LaLuO3 perovskite ((001) thin film, +2% in-plane biaxial strain, P21/m, pseudocubic setting with a ≤ b, single domain, clamped cell, 0 K) was studied in DFT-PBEsol (remark: not checked against measurements), where its cross-plane relative permittivity εr from the D–E chord between ±1 MV/cm equals 26.4, its out-of-plane induced polarization at 1 MV/cm equals 2.25 μC/cm2 and its stored energy density U (E = 1 MV/cm, out of plane) equals 1.12 J/cm³.
Within rev-vdW-DF2, the band of the wag of SiH2 bonded to C and Ge (mixed with the rock of CH3 bonded to Si; Si-C stretch of CH3 bonded to Si; one mode per cell) at the reacting site after the step SiH3CH3(g) → SiH2CH3* + H* (at two bonded surface atoms (bare Ge and bare Ge)) on otherwise H-passivated (110) surface of Ge (cell covering 1.4 square nanometres) (remark: not checked against measurements; the product may have lower forms) is found to have an absolute IR intensity A per cell (E-field perpendicular to the surface) of 8.7 km/mol.
A freestanding 0.44-nm-thick (100)-oriented thin film of orthorhombic Ru2Si [Pnma] ([010] transport at 300 K, 10 atomic layers, two Ru-terminated surfaces with an as-cut outer Ru–Si interlayer distance of 0.18 Å) was studied in RPBE on rescaled r2SCAN geometries (remark: not checked against measurements; functionals differ widely on its moments), where its width-normalized ballistic conductance at ΔEF = -0.2 eV equals 5.36 G₀/nm, its width-normalized ballistic conductance at ΔEF = -0.1 eV equals 5.38 G₀/nm, its width-normalized ballistic conductance at ΔEF = +0.1 eV equals 4.51 G₀/nm and its width-normalized ballistic conductance at ΔEF = +0.2 eV equals 3.80 G₀/nm.
the gas-phase dissociative ionization e⁻ + InMe2(OCH2CF3) → InMe2 + OCH2CF3⁺ (rearranged) + 2 e⁻ was studied in ωB97M-V//ωB97X-D3(BJ) (remark: not checked against measurements), where its thermochemical onset at 0 K equals 11.51 eV.
a shorted capacitor of wurtzite GaN (0001) between Ag(111) electrodes (8 cation planes thick, fcc Ag strained to fit the film, abrupt single-domain model) was studied in r2SCAN+rVV10 (remark: not checked against measurements), where its out-of-plane polarisation at the film centre normalised to the bulk value equals 98 %.
Within scalar-relativistic r2SCAN, an isolated Ar⁰–Ta⁰ atom pair (lowest electronic state identified) is found to have a ΔE from the lowest to the next-lowest electronic configuration found at R = 1 Å of 0.66 eV, a ΔE from the lowest to the next-lowest electronic configuration found at R = 1.1 Å of 0.81 eV, a ΔE from the lowest to the next-lowest electronic configuration found at R = 1.2 Å of 0.20 eV, a ΔE from the lowest to the next-lowest electronic configuration found at R = 1.3 Å of 0.27 eV, a ΔE from the lowest to the next-lowest electronic configuration found at R = 1.4 Å of 0.55 eV and a ΔE from the lowest to the next-lowest electronic configuration found at R = 1.5 Å of 0.28 eV.
breakdown of Ru(CO)4* into Ru(CO)3* and CO* on an Ru(0001) surface carrying a preadsorbed H layer of 3.9 atoms per nm² (1.02 nm² of surface per periodic cell) was studied in harmonic transition-state theory on rev-vdW-DF2 (remark: this method missed its lab check on clean surfaces' barriers; a ligand is bound by another atom than usual; an adsorbed state may be short-lived; the search may have missed a lower arrangement of the layer; an earlier saddle may be higher; may be too fast, as any rise to the separated fragments isn't counted), where its log10(kf/s⁻¹) at 200 °C equals 10.2, its log10(kf/s⁻¹) at 300 °C equals 10.9 and its log10(kf/s⁻¹) at 400 °C equals 11.3.
The reaction H(surface) + 1/2 I2(g) → I(surface) + 1/2 H2(g) on (2×1) Si(100) with H on every dimer atom, one each, after 5.1 nm⁻² of the H is displaced by I (simulation cell with a 1.18 nm² cross-section parallel to the surface) was studied in RPBE//r2SCAN+rVV10 (remark: r2SCAN+rVV10 missed its lab check on metals), where its mean energy of reaction for building up this coverage from zero equals -0.57 eV.
Within r2SCAN with HSE06 band edges, indium incorporated on the silicon sublattice (In_Si) in 4H-carborundum (Wyckoff site 2b, CN = 4 (C), d_avg = 1.89 Å, elemental reservoirs) (remark: a lower state may be missing; not checked against measurements) is found to have a defect formation enthalpy with the Fermi energy at midgap of 3.73 eV and a most stable charge state with the Fermi level at midgap of -1 e.
Within ωB97M-V/SMD//B3LYP-D4, HF-induced splitting of Ge(SiH3)(OH)2-SiH3 (SiGe model cluster) at its Ge–Si bond with H3O⁺ as co-reactant under aqueous conditions (associative mechanism, 3 additional explicit waters, preformed etchant complex at 1 mol/L) (remark: this method missed its lab check) is found to have a relative electronic energy of the product complex (separated reactants set to zero) of -88.8 kJ/mol.
Within HSE06-D3(BJ)//r2SCAN+rVV10, dichlorobis(cyclopentadienyl)hafnium adsorbed on a full inhibitor layer of acetic acid (bound by AcOH + NH2* → C2H3O2* + NH3; 4.3 per nm²), less one molecule per cell, on amorphous Si3N4 with 4.3 NH2 and 4.3 NH per 100 Å² of surface (cell footprint 1.16 nm²) (remark: not checked against measurements; one patch of a glass that a learned potential made; the slab has a lower form) is found to have a molecular ΔE_ads (negative for binding) of -1.11 eV.
The reaction Si-N + NH3 → Si-NH2 + H-N of one molecule with one Si-N bond in H-containing amorphous SiBCN (8 at.% H, simulated as Si28B24N54C8H10) (at one 1.67 Å bond picked as typical, with the attacked Si bonded to 3 N and 1 C, and the leaving N to 3 Si at angles of 124° and 140° to the bond, at the transition state) was studied in r2SCAN+rVV10 (remark: the glass is a bond-switching model; other bonds change too; the attacked bond doesn't fully break), where its net atomic charge on the attacked Si (Bader) equals 2.99 e, its QTAIM charge of the leaving N atom equals -2.20 e, its atoms-in-molecules (AIM) net charge of the molecule's nitrogen equals -1.50 e and its Bader charge q(H) of the transferred atom equals 0.48 e.